Calculated properties

Crystal	Space group	Functional	Result
PuMgCsTe3	Cmcm	r2SCAN+rVV10	NN Mg–Te separation 2.76 Å; NN Pu–Te separation 3.16 Å; NN Cs–Te separation 3.81 Å
Sr2GdPaO6	Fm-3m	r²SCAN	NN Pa–O separation 2.15 Å; NN Gd–O separation 2.24 Å; NN Sr–O separation 3.10 Å
RhFe3Sc2	P6_3/mmc	r²SCAN	Fe–Fe nearest-neighbor distance 2.44 Å; NN Fe–Rh separation 2.57 Å; NN Sc–Rh separation 2.94 Å
Mg3Cs2F8	C2/m	r²SCAN	NN Mg–F separation 1.97 Å; NN Cs–F separation 2.82 Å